HSE06 hybrid DFT gives an Ag_Pd center in Pd2In3 (P-3m1) (1 in 12) a density of states within about 0.4 eV of the Fermi level of 0.224 states/eV per atom.

WC gives Mg2ZnCdS3Se (P4/mmm) a density of states within about 0.4 eV of the Fermi level of 0.092 states/eV per atom.

r2SCAN+rVV10 gives a neutral O interstitial in MnPd3 (P63/mmc) (24-atom cell) a density of states within about 0.4 eV of the Fermi level of 0.727 states/eV per atom, a spin polarisation near the Fermi level of -10.80 %, a net spin moment of the cell of 29.45 μB and a largest spin moment on one atom of 4.255 μB.

BEEF-vdW predicts that a Ca_Sr center (12-fold site) in Sr3Zn2Sn2 (C2/m) (1 in 15) has a density of states within about 0.4 eV of the Fermi level of 0.482 states/eV per atom.

r2SCAN+D3(BJ) gives ordered Ta0.25Nb0.75S2 (R-3m) a density of states within about 0.4 eV of the Fermi level of 0.502 states/eV per atom and an energy of mixing from TaS2 and NbS2 in the R-3m structure of -2.421 meV/atom.

HSE06 hybrid DFT predicts that a v_Cu^0 center (next to 4 Cu, 3 Ga, 3 Sc and 1 Zr) in ScZrCu4Ga2 (P-6m2) (32-atom cell) has a density of states within about 0.4 eV of the Fermi level of 0.361 states/eV per atom.

DFT (PBEsol) predicts that a v_Au^0 center (next to 8 Au and 4 Zn) in Au5Ag4Zn4 (P-1) (26-atom cell) has a density of states within about 0.4 eV of the Fermi level of 0.309 states/eV per atom.

DFT (PBEsol) gives a Co_Al^0 center (11-fold site) in Sc3Co2Al4 (P-6) (27-atom cell) a density of states within about 0.4 eV of the Fermi level of 0.748 states/eV per atom, a spin polarisation near the Fermi level of -5.11 %, a net spin moment of the cell of 1.268 μB and a largest spin moment on one atom of 0.558 μB.

r2SCAN meta-GGA predicts that Cu2PSe4 (I-42m) has a density of states within about 0.4 eV of the Fermi level of 0.657 states/eV per atom.

r2SCAN meta-GGA gives a v_Zr^0 center in Mg3Zr (P4/mmm) (48-atom cell) a density of states within about 0.4 eV of the Fermi level of 0.614 states/eV per atom.

r2SCAN meta-GGA gives Ti4WN5 (Fmmm) a density of states within about 0.4 eV of the Fermi level of 0.451 states/eV per atom.

r2SCAN+SOC predicts that a v_Sr^0 center (next to 4 Ga and 3 Zn) in Sr4Zn3Ga (Pmm2) (32-atom cell) has a density of states within about 0.4 eV of the Fermi level of 0.751 states/eV per atom.

optPBE-vdW gives a neutral Pt-on-Ni antisite in MoPtPdNi (P4mm) (32-atom cell) a density of states within about 0.4 eV of the Fermi level of 0.888 states/eV per atom.

DFT (PBEsol) gives a Ti_Ta^0 center (next to 5 Si, 6 Ta and 4 Ti) in Ti5Ta5Si6 (Amm2) (32-atom cell) a density of states within about 0.4 eV of the Fermi level of 0.740 states/eV per atom.

r2SCAN meta-GGA predicts that a Nb_Zr center in ZrNiCuSi2 (I-4m2) (1 in 5) has a density of states within about 0.4 eV of the Fermi level of 0.279 states/eV per atom.

GAM gives a Nb_Ti^0 center (site 1 of 3) in ZrTi3NbN5 (R3m) (40-atom cell) (remark: doubtful: the cells may differ in a second way, such as a distortion that only some of them made, so their differences needn't come from the stated change) a density of states within about 0.4 eV of the Fermi level of 0.421 states/eV per atom.

SOGGA11 gives a Ge_Si center in Pt2ZnSi2 (C2/m) (12.5% Ge) a density of states within about 0.4 eV of the Fermi level of 0.278 states/eV per atom.

DFT (PBEsol) gives a Fe_Bi center in Y3Bi2S (P-3m1) (1 in 8) a density of states within about 0.4 eV of the Fermi level of 0.473 states/eV per atom.

rVV10 predicts that a v_Se^0 center (site 9 of 9) in Hf4TaSSe9 (P1) (30-atom cell) has a density of states within about 0.4 eV of the Fermi level of 0.293 states/eV per atom.

r2SCAN meta-GGA gives a H_i^0 center in Hf6TiC7 (R-3m) (42-atom cell) a density of states within about 0.4 eV of the Fermi level of 0.135 states/eV per atom.

BEEF-vdW predicts that N substituting for C (6-fold site) in Cr3C2 (Cmcm) (1 in 12) has a density of states within about 0.4 eV of the Fermi level of 0.800 states/eV per atom.

r2SCAN+rVV10+SOC predicts that Pd2AgCu5 (I4/mmm) has a density of states within about 0.4 eV of the Fermi level of 0.319 states/eV per atom.

HISS predicts that an Al_Cu^0 center in Cu2ZnAlTe4 (I-42m) (32-atom cell) has a density of states within about 0.4 eV of the Fermi level of 0.254 states/eV per atom.

DFT-LDA predicts that a neutral Zr vacancy in ZrTa3C4 (R-3m) (32-atom cell) has a density of states within about 0.4 eV of the Fermi level of 0.293 states/eV per atom.